[SG4] PtNiZn3 [C2/c], (0 0 1) face, film 4.3 angstroms in thickness (remark: doubtful: it includes the strain energy of another functional's geometry): surface energy = 1.47 J/m²
[DFT (PBEsol)] HfPo [P63/mmc], (11-20) face, film 7.4 angstroms in thickness: surface energy = 0.77 J/m²
[MEAM (force field)] Rh, (0 0 1) face, film 9.4 angstroms in thickness: surface energy = 2.91 J/m²
[DFT-LDA] LaPSe [Pnma], (010) surface, 11.6 Å film (remark: doubtful: it includes the strain energy of another functional's geometry): surface energy = 1.13 J/m²